Calculated properties

clean (110) facet of W, methoxo(methyl)bis(methylcyclopentadienyl)hafnium adsorbed on a full inhibitor layer of butanethiol (bound by BuSH → C4H9S* + ½ H2; 6.1 per nm²), less one molecule per cell,, 1.48 nm² cell, gas at 10 Pa | transition-state theory on rev-vdW-DF2//r2SCAN+rVV10 (remark: not checked against measurements; the reference layer relaxed to a lower form; with estimated vibrations) | log10 of the equilibrium fractional coverage by the intact molecule, ignoring reactions (250 °C) -9.7
wurtzite CoO(0001) with 5.7 bridging OH per nm² (a model of cobalt's native oxide), reaction [C4H9O3P]* + HfCl4 → Cl* + [C4H9O3P]HfCl3* at a full inhibitor layer of butylphosphonic acid (bound by BuPO3H2 → PC4H10O3* + H*; 2.8 per nm²), less one molecule per cell,, 1.40 nm² cell, gas at 10 Pa | transition-state theory on r2SCAN+rVV10 (remark: not checked against measurements; from a constrained structure, not a true saddle; with estimated vibrations) | log10 of the prefactor of the reaction from the adsorbed state in s⁻¹ (250 °C) 13.1 | log10 of the rate constant of the reaction from the adsorbed state in s⁻¹ (250 °C) 3.1
distorted bare cubic TaN(100) surface, reaction HfCpCl3 → Hf(C5H5)Cl2* + Cl* (HfCpCl3 = trichloro(cyclopentadienyl)hafnium), 1.54 nm² cell, gas at 10 Pa | transition-state theory on optB88-vdW//r2SCAN+rVV10 (remark: r2SCAN+rVV10 missed its lab check on sticking probabilities; a structure isn't fully relaxed; its electronic state is in doubt; the ideal slab's distortion is peculiar to this cell) | log10 of the rate constant of the reaction from the adsorbed state in s⁻¹ (250 °C) 4.3
Si(100)-(2×1), with one OH and one H on each dimer, and every OH on the same side of the row, reaction O-H* + RuCp2 → O-Ru(C5H5)* + CpH (RuCp2 = bis(cyclopentadienyl)ruthenium), 1.18 nm² cell, gas at 10 Pa | transition-state theory on ωB97M-V//r2SCAN+rVV10 (remark: r2SCAN+rVV10 missed its lab check on sticking probabilities; with estimated vibrations) | Arrhenius activation energy of the reaction from the adsorbed state (250 °C) 2.46 eV | log10 of the rate constant of the reaction from the adsorbed state in s⁻¹ (250 °C) -11.4 | log10 of the reverse rate constant in s⁻¹ (250 °C) 3.9 | log10 of the reaction probability per collision (250 °C) -20.4
O-terminated TiN(111) (a complete O layer on the sites of the next N layer, H on a third of the O) carrying the product of O-H* + MoOCl4 → O-MoOCl3* + HCl, H2 adsorbed, 0.93 nm² cell | optB88-vdW//r2SCAN+rVV10 (remark: not checked against measurements; the precursor's own reaction is doubtful) | molecular adsorption energy (negative if bound) -0.12 eV
amorphous MoO3 with 4.1 OH per nm² (a model of molybdenum's native oxide), reaction [C6H5N]H* + Ru(EtCp)2 → [C6H5N]Ru(EtCp)* + EtCpH (Ru(EtCp)2 = bis(ethylcyclopentadienyl)ruthenium) at a full inhibitor layer of aniline (bound by aniline + OH* → C6H6N* + H2O; 2.7 per nm²), less one molecule per cell,, 1.46 nm² cell | optB88-vdW//r2SCAN+rVV10 (remark: not checked against measurements; one patch of a glass that a learned potential made; other bonds change too) | reaction energy (from the separated reactants to the separated products) -0.44 eV
bare (010) surface plane of NiSi (Pnma indexing, shortest cell edge along b), MoO2Cl2 adsorbed on a full inhibitor layer of aniline (bound by aniline → C6H6N* + H*; 2.7 per nm²), 1.13 nm² cell | rev-vdW-DF2//r2SCAN+rVV10 (remark: not checked against measurements; the slab has a lower form) | molecular adsorption energy (negative if bound) -2.50 eV
clean tetragonal W2N(001) with a β-Mo2N-type structure, reaction Ru(tmm)(CO)3 → Ru(tmm)(CO)2* + CO* (Ru(tmm)(CO)3 = tricarbonyl(trimethylenemethane)ruthenium), 1.46 nm² cell | rev-vdW-DF2//r2SCAN+rVV10 (remark: not checked against measurements; its electronic state is in doubt; the slab has a lower form) | reaction energy (from the separated reactants to the adsorbed products) -4.60 eV
amorphous WO3 with 4.1 OH per nm² (a model of tungsten's native oxide), carrying the product of O-H* + Ru(EtCp)(NC4H4) → O-Ru(EtCp)* + pyrrole, reaction Ru(EtCp)* + H2 → RuH(EtCp)* + H* (with that H on an atom that held the fragment), 1.46 nm² cell | r2SCAN+rVV10 (remark: not checked against measurements; one patch of a glass that a learned potential made; the reference surface relaxed to a lower form) | transition-state energy (relative to the separated reactants) 0.91 eV | reaction energy (from the separated reactants to the adsorbed products) 0.32 eV
amorphous HfO2 with 6.7 OH per nm², reaction [C4H9S]* + HfCp(OMe)3 → OMe* + [C4H9S]Hf(C5H5)(OMe)2 (HfCp(OMe)3 = (cyclopentadienyl)trimethoxohafnium) at a full inhibitor layer of butanethiol (bound by BuSH + OH* → C4H9S* + H2O; 3.3 per nm²), 1.19 nm² cell | r2SCAN+rVV10 (remark: not checked against measurements; in the adsorbed product the ligand only bridges to the surface; one patch of a glass that a learned potential made) | reaction energy (from the separated reactants to the adsorbed products) -0.61 eV
clean (0001) facet of Ru, HfCl4 adsorbed on a full inhibitor layer of butylsilane (bound by SiH3(nBu) → SiC4H10* + H2; 6.3 per nm²), less one molecule per cell,, 1.57 nm² cell, gas at 10 Pa | transition-state theory on optB88-vdW//r2SCAN+rVV10 (remark: not checked against measurements; the reference layer relaxed to a lower form; with estimated vibrations) | log10 of the equilibrium fractional coverage by the intact molecule, ignoring reactions (250 °C) -8.4
clean (110) facet of Mo, reaction Mo(cht)(CO)3 → Mo(cht)(CO)2* + CO* (Mo(cht)(CO)3 = tricarbonyl(cycloheptatriene)molybdenum) at a full inhibitor layer of acetic acid (bound by AcOH → C2H3O* + O* + ½ H2; 3.9 per nm²), less one molecule per cell,, 1.54 nm² cell | rev-vdW-DF2//r2SCAN+rVV10 (remark: not checked against measurements) | reaction energy (from the separated reactants to the adsorbed products) -1.54 eV
methylated amorphous SiO2 (a model of SiOCH), with 2.8 Si-CH3 and 1.4 OH per nm², carrying the product of O-H* + Mo(C6H6)2 → O-Mo(C6H6)(C6H6·H)*, H2 adsorbed, 1.45 nm² cell, gas at 10 Pa | transition-state theory on rev-vdW-DF2//r2SCAN+rVV10 (remark: not checked against measurements; one patch of a glass that a learned potential made; the slab may have a lower form) | log10 of the equilibrium fractional coverage by the intact molecule, ignoring reactions (250 °C) -7.6
clean (111) facet of Cu, reaction [C6H5N]H* + Al(iBu)3 → [C6H5N]Al(iBu)2* + isobutane (Al(iBu)3 = triisobutylaluminium) at a full inhibitor layer of aniline (bound by aniline → C6H6N* + ½ H2; 5.4 per nm²), less one molecule per cell,, 1.48 nm² cell, gas at 10 Pa | transition-state theory on rev-vdW-DF2//r2SCAN+rVV10 (remark: not checked against measurements; a lower path may exist; from a constrained structure, not a true saddle; the final products' energy is unknown; with estimated vibrations) | log10 of the net rate per site in s⁻¹, ignoring competing reactions (150 °C) -35.1 | log10 of the net rate per site in s⁻¹, ignoring competing reactions (250 °C) -28.8 | log10 of the net rate per site in s⁻¹, ignoring competing reactions (350 °C) -24.5
bare Rh(111), tricarbonyl(trimethylenemethane)ruthenium adsorbed, 0.99 nm² cell | r2SCAN+rVV10 (remark: r2SCAN+rVV10's magnetism here may be an artefact) | molecular adsorption energy (negative if bound) -3.42 eV
amorphous Al2O3 with 7.2 OH/nm², reaction acetone → acetone* (bound by its C and its O, with one of the surface's OH pulled off it and onto the C in the product's settled form), 1.11 nm² cell | rev-vdW-DF2//r2SCAN+rVV10 (remark: r2SCAN+rVV10 missed its lab check on barriers; a lower path may exist; one patch of a glass that a learned potential made; the slab has a lower form) | transition-state energy (relative to the separated reactants) 0.07 eV
(0001)-oriented 4H-SiC whose topmost Si atoms each carry one chemisorbed H, reaction Si-H* + Ru(dmbd)(CO)3 → Si-Ru(CO)3(dmbd·H)* (Ru(dmbd)(CO)3 = tricarbonyl(2,3-dimethylbutadiene)ruthenium), 0.98 nm² cell | r2SCAN+rVV10 (remark: this method missed its lab check on barriers; on the hexagonally stacked one of this polytype's two terraces) | activation barrier (from the adsorbed state) 2.32 eV | transition-state energy (relative to the separated reactants) 1.88 eV
clean (111) facet of Ir, inhibitor layer of butanethiol (bound by BuSH → C4H9S* + ½ H2), 1.59 nm² cell | RPBE//r2SCAN+rVV10 (remark: r2SCAN+rVV10 missed its lab check on layers' densities and losses) | reaction energy per added molecule (from 0 to 0.6 per nm²) -0.77 eV
bare Co(0001), reaction CoCp2 → C10H9Co* + H* (by C-H scission; CoCp2 = bis(cyclopentadienyl)cobalt) at a full inhibitor layer of acetic acid (bound by AcOH → C2H3O2* + ½ H2; 6.8 per nm²), less one molecule per cell,, 1.47 nm² cell | r2SCAN+rVV10 (remark: not checked against measurements; its electronic state is in doubt; the inhibitors move aside, over an unknown barrier) | activation barrier (from the adsorbed state) 1.24 eV
native-oxide model for ruthenium consisting of a disordered RuO2 layer on Ru(0001) with 3.8 OH per square nanometre, reaction O-H* + Ru(EtCp)2 → O-Ru(EtCp)* + EtCpH (Ru(EtCp)2 = bis(ethylcyclopentadienyl)ruthenium) at a full inhibitor layer of acetic acid (bound by AcOH + OH* → C2H3O2* + H2O; 3.8 per nm²), less one molecule per cell,, 1.57 nm² cell | optB88-vdW//r2SCAN+rVV10 (remark: not checked against measurements; its electronic state is in doubt; one patch of a glass that a learned potential made; the reference layer relaxed to a lower form) | transition-state energy (relative to the separated reactants) 0.83 eV | activation barrier (from the adsorbed state) 1.95 eV | shift of the transition-state energy by the inhibitor (inhibited less uninhibited surface, each at its best site) 0.73 eV | reaction energy (from the separated reactants to the adsorbed products) -0.06 eV | reaction energy (from the separated reactants to the separated products) 1.00 eV
adsorbate-free TiC(100) paired with non-crystalline SiO2 bearing 4.1 OH per square nanometre, initial uptake of Mo(CO)6 with no inhibitor, precursor at 10 Pa | transition-state theory on optB88-vdW//r2SCAN+rVV10 (no better than guessing on published processes) (remark: r2SCAN+rVV10 missed its lab check on sticking probabilities; first steps on ideal surfaces, not a film's selectivity; one patch of a glass that a learned potential made; the limits are for a further step that takes 1 s or no time; the slab has a lower form; this approach missed its lab check on selectivity; uptake on TiC(100) may be too low) | lower limit of log10 of the uptake rate on TiC(100) over that on SiO2 (150 °C) 0.7 | lower limit of log10 of the uptake rate on TiC(100) over that on SiO2 (250 °C) -2.6 | lower limit of log10 of the uptake rate on TiC(100) over that on SiO2 (350 °C) -4.8 | upper limit of log10 of the uptake rate on TiC(100) over that on SiO2 (150 °C) 6.3 | upper limit of log10 of the uptake rate on TiC(100) over that on SiO2 (250 °C) 4.8 | upper limit of log10 of the uptake rate on TiC(100) over that on SiO2 (350 °C) 3.8
Ge(100)-(2×1), with one H on each dimer atom, SiCl4 adsorbed, 1.28 nm² cell | ωB97M-V//r2SCAN+rVV10 (remark: not checked against measurements) | molecular adsorption energy (negative if bound) -0.44 eV
β-Si3N4(0001) with 6.0 Cl and 6.0 NH per nm², reaction Cl* + RuO4 → RuO4Cl* (bound by one of its O in the place of that Cl), 1.50 nm² cell, gas at 10 Pa | transition-state theory on rev-vdW-DF2//r2SCAN+rVV10 (remark: this method missed its lab check on sticking probabilities; a lower path may exist; the product can fall back, so it assumes a further step that takes 1 s) | log10 of the net rate per site in s⁻¹, ignoring competing reactions (150 °C) -18.2 | log10 of the net rate per site in s⁻¹, ignoring competing reactions (250 °C) -15.1 | log10 of the net rate per site in s⁻¹, ignoring competing reactions (350 °C) -14.4 | log10 of the net rate per site in s⁻¹, ignoring competing reactions (450 °C) -14.0